Q: What does r²SCAN+rVV10 give for one H2O molecule in densified a-SiO₂ (at one cell's limiting aperture, a ring window of 10 Si and 10 O atoms, centered 1.91 Å from the closest atom of the undeformed glass, nearest contact H–O 1.69 Å) (remark: not checked against measurements; the glass is a bond-switching model)?
A: The activation energy for permeation, from the gas phase to the top of the easiest path through the glass is 0.52 eV, the percolation barrier for diffusion through the glass, measured from the deepest site is 1.13 eV and the ZPE correction to the activation energy of permeation is 0.12 eV.

Q: What does PBE0-D3(BJ) on r²SCAN+rVV10 geometries give for one Cl2 molecule in porous organosilicate glass (SiCOH) with two methyl groups to three Si (modelled as Si27C18O45H54) (remark: not checked against measurements; the glass is a bond-switching model; for the intact gas, which may also react with the glass; in some cells what the saddle joins is unconfirmed, or one of the path's saddles is unconfirmed, so the barrier may be too low, or the top is approximate, as no saddle converged, or a lower path may be missing, or the barrier is only a lower bound for its path)?
A: The median percolation barrier for permeation through 5 glass cells, each measured from the free gas is -0.26 eV and the activation energy for diffusion, from the most stable site to the top of the easiest path through the glass (median of 5 cells) is 0.17 eV.